DFT results

At the PBE0 level, C26H8Br2F14N2O4 [P-1, no. 2] shows a calculated band gap of 3.26 eV.
According to r²SCAN, Ca6SiGeO2 [P4/mmm, no. 123] has a ΔEf of -1.69 eV per atom.
According to r²SCAN, Ti2Au2AlIn [P-4m2] (remark: doubtful) has a me* of 0.73 m₀.
According to GW (G0W0 from r2SCAN), SiSn [P-3m1] (+2% uniaxial strain along [11-20], other dimensions held) (remark: doubtful) has a calculated min. direct gap of 0.552 eV.
According to r2SCAN+rVV10, SnO [Cmce] has a me* of 0.31 m₀.
At the r²SCAN level, ZnBeSi2P4 [C2, no. 5] shows a V/N of 17.8 Å^3/atom.
According to GGA-PBEsol, ErAl2 [Fd-3m] (+0.8% biaxial strain in the (001) plane) has a maximum site-projected spin moment of 2.480 Bohr magnetons and a half-trace of the in-plane stress tensor (compression negative) of 0.927 GPa. In the lab, unstrained ErAl2 (Fd-3m) shows an ordered moment of 8.8 μB (for Er, neutron diffraction).
At the optB88-vdW level, PtHfS2Se2 [Cm, no. 8] (at the lattice parameters of HfSnS2Se2) shows a calculated band gap of 0.41 eV.
According to SevenNet-l3i5 (machine-learned potential), Mo3Ti4 [C2/m, no. 12] (+1.5% (100) biaxial strain) has a V/N of 16.2 Å^3/atom.
At the GGA-PBEsol level, HfVO4 [C2/m] (remark: doubtful: the gap is so narrow that the bands may be inverted) shows a me* of 2.47 m₀.
At the rev-vdW-DF2 level, C12H12Cl4N2Pt [P-1, no. 2] shows a me* of 0.92 m₀.
According to SOGGA, rock-salt YN [Fm-3m] (-1.6% biaxial strain in the (110) plane) has a softest optical mode frequency at q = 0 (negative if unstable) of 175.6 1/cm.